Simulation summary

[PBEsol on HSE06 geometries] AlN, Ca–H defect pair (Ca_{Al}–H_{i}), charge +1, spin 1/2, about C1 symmetry, nucleus: H with 1 N at 1.03 Å, part of the defect, 4.69 Å from the atom with the most spin: isotropic ¹H HFCC a_iso = 0.43 MHz, electron–nuclear dipolar coupling A_dip of ¹H (A∥ = A_iso + 2A_dip) = 0.79 MHz, net spin within the atom's Voronoi cell = 0.001 electrons
[RPBE//rev-vdW-DF2] CH3OH* → CH2OH* + H* on Ru(0001) precovered with 5.9 CH3/nm², 1.02 nm² cell (remark: any barrier to entering the layer is left out): transition-state energy referenced to the vapour-phase reactant = 1.14 eV
[PBEsol in Quantum ESPRESSO on r2SCAN+rVV10 geometries] short-circuited NiSi2(001)/HfO2(001)/NiSi2(001) capacitor with a ferroelectric Pca2_1 film and Ni-terminated electrodes, 8 cation planes thick, fluorite-type NiSi2 strained to fit the film, abrupt single-domain model, polarization counted from cubic fluorite (remark: the same calculation in HSE06 missed its lab check; the electrode is strained by up to 6.7%): p-type Schottky barrier with polarisation pointing towards the interface = 1.51 eV
[PBEsol ΔSCF on r2SCAN+rVV10 geometries] pristine Ta(110), C atom (in CO; bonded to O, and to 4 Ta of the surface) of the adsorbed product of the step Mo(CO)6 → Mo(CO)5* + CO*, coverage 0.81 per nm² (remark: its lab check passed, but had no case like this; the product may have lower forms): C 1s core-level binding energy relative to E_F (calibrated against one experimental peak) = 284.37 eV